DFT results

gas-phase reaction CdMe2 + H2O → CdMe(OH) + CH4
functional: transition-state theory on r²SCAN-D4//PBE0-D3(BJ)
remark: not checked against measurements; the barrier from the reactants' complex may be much higher
log10 of the rate per molecule in s⁻¹ under 100 Pa of the co-reactant (200 °C): -3.5
log10 of the rate per molecule in s⁻¹ under 100 Pa of the co-reactant (300 °C): -2.1
log10 of the rate per molecule in s⁻¹ under 100 Pa of the co-reactant (400 °C): -1.2

gas-phase reaction Se(OMe)2 + NH3 → Se(NH2)(OMe) + MeOH
functional: transition-state theory on CCSD(T)//PBE0-D3(BJ)
remark: not checked against measurements; the barrier from the reactants' complex may be much higher
log10 of the rate per molecule in s⁻¹ under 100 Pa of the co-reactant (200 °C): -13.3
log10 of the rate per molecule in s⁻¹ under 100 Pa of the co-reactant (300 °C): -10.5
log10 of the rate per molecule in s⁻¹ under 100 Pa of the co-reactant (400 °C): -8.6

gas-phase reaction NbEt5 + NH3 → NbEt4(NH2) + C2H6
functional: transition-state theory on r²SCAN-D4//PBE0-D3(BJ)
remark: not checked against measurements; the barrier from the reactants' complex may be much higher
log10 of the rate per molecule in s⁻¹ under 100 Pa of the co-reactant (200 °C): -2.9
log10 of the rate per molecule in s⁻¹ under 100 Pa of the co-reactant (300 °C): -2.0
log10 of the rate per molecule in s⁻¹ under 100 Pa of the co-reactant (400 °C): -1.3

gas-phase reaction Sb(OtBu)3 + NH3 → Sb(NH2)(OtBu)2 + tBuOH
functional: transition-state theory on ωB97M(2)//PBE0-D3(BJ)
remark: not checked against measurements; the barrier from the reactants' complex may be much higher
log10 of the rate per molecule in s⁻¹ under 100 Pa of the co-reactant (200 °C): -4.8
log10 of the rate per molecule in s⁻¹ under 100 Pa of the co-reactant (300 °C): -3.6
log10 of the rate per molecule in s⁻¹ under 100 Pa of the co-reactant (400 °C): -2.7

gas-phase reaction Mn(MeCp)(CO)3 + H2O → Mn(OH)(CO)3 + MeCpH
functional: transition-state theory on r²SCAN-D4//PBE0-D3(BJ)
remark: not checked against measurements; the saddle lies below the separated products; the barrier from the reactants' complex may be much higher
log10 of the rate per molecule in s⁻¹ under 100 Pa of the co-reactant (200 °C): -16.6
log10 of the rate per molecule in s⁻¹ under 100 Pa of the co-reactant (300 °C): -13.2
log10 of the rate per molecule in s⁻¹ under 100 Pa of the co-reactant (400 °C): -10.8

gas-phase reaction Ga(NEtMe)3 + NH3 → Ga(NH2)(NEtMe)2 + HNEtMe
functional: transition-state theory on CCSD(T)//PBE0-D3(BJ)
remark: not checked against measurements; the saddle lies below the separated products; the reactants first form a complex; the barrier from the reactants' complex may be much higher
log10 of the rate per molecule in s⁻¹ under 100 Pa of the co-reactant (200 °C): 2.1
log10 of the rate per molecule in s⁻¹ under 100 Pa of the co-reactant (300 °C): 2.0
log10 of the rate per molecule in s⁻¹ under 100 Pa of the co-reactant (400 °C): 2.0

the gas-phase reaction Ta(NEtMe)5 + H2O → Ta(NEtMe)4(OH) + HNEtMe
functional: transition-state theory on ωB97M(2)//PBE0-D3(BJ)
remark: not checked against measurements; the reactants first form a complex; the barrier from the reactants' complex may be much higher
log10 of the rate per molecule in s⁻¹ under 100 Pa of the co-reactant (200 °C): 2.1
log10 of the rate per molecule in s⁻¹ under 100 Pa of the co-reactant (300 °C): 2.0
log10 of the rate per molecule in s⁻¹ under 100 Pa of the co-reactant (400 °C): 2.0

the gas-phase reaction Ge(NEt2)4 + NH3 → Ge(NH2)(NEt2)3 + HNEt2
functional: transition-state theory on ωB97M(2)//PBE0-D3(BJ)
remark: not checked against measurements; the barrier from the reactants' complex may be much higher
log10 of the rate per molecule in s⁻¹ under 100 Pa of the co-reactant (200 °C): -15.0
log10 of the rate per molecule in s⁻¹ under 100 Pa of the co-reactant (300 °C): -12.0
log10 of the rate per molecule in s⁻¹ under 100 Pa of the co-reactant (400 °C): -9.9

gas-phase reaction RhF3 + NH3 → RhF2(NH2) + HF
functional: transition-state theory on CCSD(T)//ωB97M-V
remark: not checked against measurements; the saddle lies below the separated products; a ground state's spin is unsure; the program warned about an electronic state; a large T1 diagnostic; the reactants first form a complex; the barrier from the reactants' complex may be much higher; at the collision or kT/h limit
log10 of the rate per molecule in s⁻¹ under 100 Pa of the co-reactant (400 °C): 6.9

gas-phase reaction Ru(EtCp)(dmpd) + NH3 → Ru(dmpd)(NH2) + EtCpH, dmpd: 2,4-dimethylpentadienyl
functional: transition-state theory on ωB97M(2)//PBE0-D3(BJ)
remark: not checked against measurements; the saddle lies below the separated products; the barrier from the reactants' complex may be much higher
log10 of the rate per molecule in s⁻¹ under 100 Pa of the co-reactant (200 °C): -20.7
log10 of the rate per molecule in s⁻¹ under 100 Pa of the co-reactant (300 °C): -16.1
log10 of the rate per molecule in s⁻¹ under 100 Pa of the co-reactant (400 °C): -13.4

gas-phase reaction AlMeCl2 + HF → AlMeFCl + HCl
functional: transition-state theory on ωB97M(2)//PBE0-D3(BJ)
remark: not checked against measurements; the saddle lies below the separated products; the reactants first form a complex; the barrier from the reactants' complex may be much higher
log10 of the rate per molecule in s⁻¹ under 100 Pa of the co-reactant (200 °C): 6.5
log10 of the rate per molecule in s⁻¹ under 100 Pa of the co-reactant (300 °C): 5.9
log10 of the rate per molecule in s⁻¹ under 100 Pa of the co-reactant (400 °C): 5.5

the gas-phase reaction Hf(MeCp)2Me(OMe) + H2O → Hf(MeCp)2Me(OH) + MeOH
functional: transition-state theory on r²SCAN-D4//PBE0-D3(BJ)
remark: not checked against measurements; the barrier from the reactants' complex may be much higher
log10 of the rate per molecule in s⁻¹ under 100 Pa of the co-reactant (200 °C): -0.8
log10 of the rate per molecule in s⁻¹ under 100 Pa of the co-reactant (300 °C): -0.4
log10 of the rate per molecule in s⁻¹ under 100 Pa of the co-reactant (400 °C): -0.1

gas-phase reaction AgCp + H2O → Ag(OH) + CpH
functional: transition-state theory on PBE0-D3(BJ)
remark: not checked against measurements; the saddle lies below the separated products; the barrier from the reactants' complex may be much higher
log10 of the rate per molecule in s⁻¹ under 100 Pa of the co-reactant (200 °C): -1.0
log10 of the rate per molecule in s⁻¹ under 100 Pa of the co-reactant (300 °C): 0.4
log10 of the rate per molecule in s⁻¹ under 100 Pa of the co-reactant (400 °C): 0.7

gas-phase reaction WCl6 + H2O → WCl5(OH) + HCl
functional: transition-state theory on ωB97M-V//PBE0-D3(BJ)
remark: not checked against measurements; the barrier from the reactants' complex may be much higher
log10 of the rate per molecule in s⁻¹ under 100 Pa of the co-reactant (200 °C): -5.8
log10 of the rate per molecule in s⁻¹ under 100 Pa of the co-reactant (300 °C): -4.2
log10 of the rate per molecule in s⁻¹ under 100 Pa of the co-reactant (400 °C): -3.0

gas-phase reaction Si(NEt2)4 + HF → SiF(NEt2)3 + HNEt2
functional: transition-state theory on ωB97M(2)//PBE0-D3(BJ)
remark: not checked against measurements; the barrier from the reactants' complex may be much higher
log10 of the rate per molecule in s⁻¹ under 100 Pa of the co-reactant (200 °C): -2.7
log10 of the rate per molecule in s⁻¹ under 100 Pa of the co-reactant (300 °C): -1.8
log10 of the rate per molecule in s⁻¹ under 100 Pa of the co-reactant (400 °C): -1.2

the gas-phase reaction WOBr4 + SiH4 → W(O)HBr3 + SiH3Br
functional: transition-state theory on PBE0-D3(BJ)
remark: not checked against measurements
log10 of the rate per molecule in s⁻¹ under 100 Pa of the co-reactant (200 °C): -4.8
log10 of the rate per molecule in s⁻¹ under 100 Pa of the co-reactant (300 °C): -3.5
log10 of the rate per molecule in s⁻¹ under 100 Pa of the co-reactant (400 °C): -2.6